Calculated properties

crystal	case	functional	remark	result
aqueous hydrolysis of the germanium model compound Ge(GeH3)(OH)2-GeH3 at the Ge-Ge bond	6 further explicit waters, in pure water, direct path with no adduct	LC-ωPBE-D3(BJ)/SMD//B3LYP-D4	this method missed its lab check; in ωB97M-V/SMD it lies below a neighboring minimum, so is no barrier from that side	ΔG of TS2 vs. separated reactants (H transfer, 25 °C) 121.5 kJ/mol
the aqueous oxidation of the Si-Si bond of Si(OH)-Si at a corner of a ten-atom cage cut from silicon and capped with H, as on a (111) face (a cluster model of silicon) by H2O2 with NH3	3 further explicit waters, etchant at 1 mol/L, its parts already together, multistep oxidation	r²SCAN-D4/SMD//B3LYP-D4	this method missed its lab check; no saddle was found, so a constrained structure stands in for it; in ωB97M-V/SMD it lies below a neighboring minimum, so is no barrier from that side	free energy of the second transition state (Si–Si bond breaking) with respect to the isolated reactants at 25 °C 59.8 kJ/mol